transition-state theory on optB88-vdW//r2SCAN+rVV10 (no better than guessing on published processes) predicts that the initial uptake of (benzene)(1,3-cyclohexadiene)ruthenium after the inhibitor aniline (100 Pa; a layer with a one-molecule gap in each cell wherever it stays) on bare (100) face of TiN vs. amorphous SiO₂ with 4.1 OH per nm² (precursor at 10 Pa) (remark: r2SCAN+rVV10 missed its lab check on sticking probabilities; first steps on ideal surfaces, not a film's selectivity; one patch of a glass that a learned potential made; the limits are for a further step that takes 1 s or no time; the slab has a lower form; this approach missed its lab check on selectivity; uptake on SiO2 may be too low; uptake on TiN(100) is rough) has a lower bound on log10 of the TiN(100):SiO₂ uptake-rate ratio at 150 °C of -24.0, a lower bound on log10 of the TiN(100):SiO₂ uptake-rate ratio at 250 °C of -19.8, a lower bound on log10 of the TiN(100):SiO₂ uptake-rate ratio at 350 °C of -16.6, an upper bound of the log10 uptake-rate ratio of TiN(100) to SiO₂ at 150 °C of -23.0, an upper bound of the log10 uptake-rate ratio of TiN(100) to SiO₂ at 250 °C of -15.9 and an upper bound of the log10 uptake-rate ratio of TiN(100) to SiO₂ at 350 °C of -11.0.